Computed values

- Ca2MgPAs [Cmc21, #36]: mTASK hole effective mass (harmonic mean over directions) 1.087 mₑ
- LaY3O8 [Cm, #8]: HSE06 atomic volume 13.4 Å³/atom
- SnZnTe2 [R3m, #160]: PBEsol on HSE06 bands+SOC directionally averaged electron mobility at 300 K 181.8 cm²/Vs, in-plane (basal) electron mobility at 300 K 195.9 cm²/Vs, c-axis component of the electron mobility tensor at 300 K 153.5 cm²/Vs, isotropically averaged hole mobility (T = 300 K) 601.1 cm²/Vs, mobility of holes parallel to the basal plane at T = 300 K 412.6 cm²/Vs, hole mobility along the c axis at 300 K 978.2 cm²/Vs
- BaLaPd2 [P4/mmm]: PBEsol electron-phonon resistivity at 300 K 29.2 μΩ·cm
- ordered Li0.5Rb0.5NaSe [P4mm, #99]: PBEsol lowest zone-centre optic mode frequency (negative when imaginary) -94.20 cm⁻¹, mean electronic dielectric constant ε∞ 4.354, static refractive index n(0) averaged over directions 2.087
- SrNiRuGe2 [I-4m2, #119], -1.5% biaxial strain in the (001) plane: PBEsol lowest zone-centre optic mode frequency (negative when imaginary) 135.2 cm⁻¹
- Cs2Ac2SeS3 [Pm], +1.6% uniaxial strain along [100], other dimensions held: r2SCAN average nearest-neighbor distance 3.191 Å, minimum distance from Ac to its nearest neighbors 3.021 Å, distance from Ac to its farthest first-shell neighbor 3.161 Å
- HgPbS2 [P-4m2, #115]: HSE06 atomic volume 30.6 Å³/atom